Calculated properties

Mg2InPN4 (space group Pmn21), N on In's site by hybrid DFT (HSE06) => (+2/0) thermodynamic transition level above the valence band edge 0.50 eV, (+2/0) thermodynamic transition level below the conduction band edge 2.72 eV, (0/-1) thermodynamic transition level above the valence band edge 2.19 eV, (0/-1) thermodynamic transition level below the conduction band edge 1.03 eV, (-1/-2) thermodynamic transition level above the valence band edge 2.95 eV, (-1/-2) thermodynamic transition level below the conduction band edge 0.27 eV
silicon (Si), Pt<sub>Si</sub>-Bi<sub>Si</sub> by hybrid DFT (HSE06) (remark: at or just beyond a band edge in HSE06) => (+2/+1) thermodynamic transition level above the valence band edge -0.01 eV, (+2/+1) thermodynamic transition level below the conduction band edge 1.16 eV
indium niobate (InNbO<sub>4</sub>) (space group C2/m), Ni<sub>Nb</sub> by r2SCAN with HSE06 band edges => (-2/-3) thermodynamic transition level above the valence band edge 3.40 eV, (-2/-3) thermodynamic transition level below the conduction band edge 1.66 eV
Y<sub>3</sub>BiO<sub>3</sub> (yttrium bismuth oxide) (space group C2/m), Zr<sub>Y</sub>, on the 4i (0.13, 0, 0.9) site by r2SCAN with HSE06 band edges (remark: further charges may be stable) => (+1/0) thermodynamic transition level above the valence band edge 0.12 eV, (+1/0) thermodynamic transition level below the conduction band edge 0.59 eV, (0/-1) thermodynamic transition level above the valence band edge 0.19 eV, (0/-1) thermodynamic transition level below the conduction band edge 0.52 eV, (-1/-3) thermodynamic transition level above the valence band edge 0.36 eV, (-1/-3) thermodynamic transition level below the conduction band edge 0.35 eV
α-quartz SiO2 (space group P3221), Ga on Si's site next to Sn on Si's site by DFT (r2SCAN) => (0/-1) thermodynamic transition level above the valence band edge 0.88 eV
GaAlN2 (space group I-42d), Si on Ga's site by r2SCAN with HSE06 band edges => (+1/0) thermodynamic transition level above the valence band edge 4.18 eV, (+1/0) thermodynamic transition level below the conduction band edge 0.05 eV
lithium tantalate (LiTaO<sub>3</sub>) (space group Pnma), Li<sub>i</sub> by DD-RSH-CAM => (+1/0) thermodynamic transition level above the valence band edge 5.43 eV, (+1/0) thermodynamic transition level below the conduction band edge 0.00 eV
CaCuP (calcium copper phosphide) (space group P6<sub>3</sub>/mmc), Cu<sub>i</sub> by r2SCAN with HSE06 band edges => (+1/0) thermodynamic transition level above the valence band edge 0.38 eV, (+1/0) thermodynamic transition level below the conduction band edge 0.03 eV